LuSb5TeO12 [P1]
functional: HSE06+D3
mean distance from Lu to its 3 nearest neighbours: 2.166 Å

CaInBr<sub>3</sub>, slab model of the (010) surface, thickness ~14 Å, Li replacing the outermost In atoms
functional: HSE
electron affinity: 2.4 eV

Ti<sub>2</sub>Rh [I4/mmm, No. 139], point defect Ca<sub>Rh</sub>, 20% Ca substitution
functional: r²SCAN
lattice constant a: 3.130 Å
lattice constant c: 9.879 Å
mean distance from the doped site to its 8 nearest neighbours: 2.826 Å
change in volume per atom: 6.118 %

YZr5N6 [C2/m], neutral Zr vacancy (site 3 of 3), 36-atom cell, from the pure elements
functional: GGA-PBEsol
formation energy: 3.7 eV

ZnTiO3 [P-1], (010) surface, 9.7 Å film
functional: r²SCAN
electron affinity: 3.6 eV

Sc<sub>6</sub>SiSe<sub>3</sub>S<sub>2</sub> (010) surface [C2/m, No. 12], 16.8 Å thick film
functional: DFT-LDA
work function: 3.3 eV

In<sub>3</sub>AlSb<sub>4</sub> [C2/m, No. 12]
functional: GGA-PBEsol
volume: 26 Å³ per atom

Hf<sub>4</sub>InAlN<sub>2</sub> [Amm2, No. 38]
functional: GGA-PBEsol
calculated band gap: 0.0 eV

SrGeF (11-20) surface [R-3m, No. 166], 8.1 Å thick film
functional: WC
remark: doubtful: it includes the strain energy of another functional's geometry
surface energy: 0.7 J/m²

GaAl<sub>4</sub>As<sub>2</sub>Sb<sub>3</sub> (010) surface [Cm, No. 8], 4.2 Å thick film
functional: HISS+SOC
ionization energy: 5.9 eV

Mn3N [P-6m2], (11-20) surface, 6.4 Å film
functional: GGA-PBEsol
remark: doubtful
magnetic moment: 0.6 μB per atom

YAgSe<sub>2</sub> [P-3m1, No. 164]
functional: mBEEF
remark: doubtful: it includes the strain energy of another functional's geometry
formation energy: -1.3 eV per atom

Te (010) surface [P2<sub>1</sub>2<sub>1</sub>2<sub>1</sub>, No. 19], 17.0 Å thick film
functional: GGA-PBEsol
surface energy: 0.2 J/m²

Hf<sub>8</sub>Ni<sub>4</sub>As<sub>3</sub>P [Cm, No. 8]
functional: r²SCAN
mean distance from P to its 2 nearest neighbours: 2.309 Å
mean distance from As to its 2 nearest neighbours: 2.387 Å

SnSiGe<sub>2</sub> [P-4m2, No. 115], point defect Pb<sub>Si</sub> (site 1 of 2), 1 in every 8 substituted
functional: r²SCAN
lattice constant a: 4.153 Å
lattice constant c: 23.57 Å
mean distance from the doped site to its 4 nearest neighbours: 2.676 Å
change in volume per atom: 2.347 %

V<sub>5</sub>Cr<sub>4</sub>Ni (110) surface [P4/mmm, No. 123], 8.2 Å thick film
functional: BLYP
density of states within about 0.2 eV of the Fermi level: 1.119 states/eV per atom

RuNi3Al4 [P4/mmm]
functional: r²SCAN
formation energy: -0.7 eV per atom

C40 CrSi2 [P6222], Ag substituting for Si, 1 in 18
functional: SevenNet-l3i5 (machine-learned potential)
substitution energy: 2.2 eV

PtCu<sub>2</sub>Al (110) surface [F-43m, No. 216], 8.4 Å thick film
functional: r2SCAN+SOC
remark: doubtful: it includes the strain energy of another functional's geometry
surface energy: 1.5 J/m²

FeIrRhPd [P4mm, No. 99], point defect V<sub>Fe</sub><sup>0</sup>, 32-atom cell, μ<sub>i</sub> = μ<sub>i</sub>(pure element)
functional: GGA-PBEsol
formation energy: 1.7 eV

Ta<sub>5</sub>Ru<sub>6</sub>Pt (001) surface [Immm, No. 71], 12.7 Å thick film
functional: SevenNet-l3i5 (machine-learned potential)
surface energy: 2.3 J/m²

YNi<sub>4</sub>B [P6/mmm, No. 191]
functional: TPSS
density of states within about 0.4 eV of the Fermi level: 0.568 states/eV per atom

NaAlSe<sub>2</sub> [C2/m, No. 12]
functional: GGA-PBEsol
formation energy: -1.0 eV per atom

Nb<sub>5</sub>V (010) surface [C2/m, No. 12], 13.6 Å thick film
functional: r²SCAN
work function: 4.6 eV

Zr<sub>2</sub>FeNi<sub>9</sub> [P4/mmm, No. 123], point defect V<sub>Ni</sub><sup>0</sup> (site 1 of 4), 48 atoms/cell
functional: GGA-PBEsol
density of states within about 0.4 eV of the Fermi level: 0.513 states/eV per atom
spin polarisation near the Fermi level: -21.34 %
net spin moment of the cell: 18.83 μB
largest spin moment on one atom: 3.061 μB

Ca<sub>3</sub>ZnAl<sub>3</sub>Ge<sub>2</sub> [P-62m, No. 189]
functional: GGA-PBEsol
volume: 20 Å³ per atom

Cu<sub>2</sub>FeSiSe<sub>4</sub> [Fmm2, No. 42], point defect Sb<sub>Si</sub>, 1 in every 4 substituted
functional: GGA-PBEsol
substitution energy: 1.1 eV

Cr5Ir4 [I4/mmm]
functional: HSE
volume: 13 Å³ per atom

LaLuCu<sub>2</sub>O<sub>5</sub> [Cm, No. 8]
functional: WC
remark: doubtful: it includes the strain energy of another functional's geometry
energy of mixing from La2Cu2O5 and Lu2Cu2O5 in the C2/m structure: 12.77 meV/atom

Sc4RhPt2Zn [R-3m], (10-10) surface, 5.3 Å film
functional: HSE
work function: 3.4 eV

Ba<sub>6</sub>Pt<sub>2</sub>Au [P-31m, No. 162]
functional: GGA-PBEsol
elastic constant C33: 17.04 GPa
elastic constant C44: 4.00 GPa
Poisson's ratio (Hill average): 0.299
longitudinal speed of sound in a polycrystal: 1.990 km/s
transverse speed of sound in a polycrystal: 1.064 km/s
elastic Debye temperature: 100.1 K

Ru5Rh [Cm], (010) surface, 8.1 Å film
functional: HSE
calculated band gap: 0.0 eV